DFT results

Formula  Space group  Method  Calculated band-gap energy [eV]
Cs2MoOF5  No. 107  r2SCAN  1.69
TaW2Ru  F-43m  PBEsol  0.00